Computed values

Task: estimate the r²SCAN result for Zr4Al2S (C2/m).
Answer: PDOS(E<sub>F</sub>) of zirconium 4d orbitals per eV per atom of Zr 0.93, PDOS(E<sub>F</sub>) of aluminum 3p orbitals per eV per atom of Al 0.20 and PDOS(E<sub>F</sub>) of sulfur 3p orbitals per eV per atom of S 0.047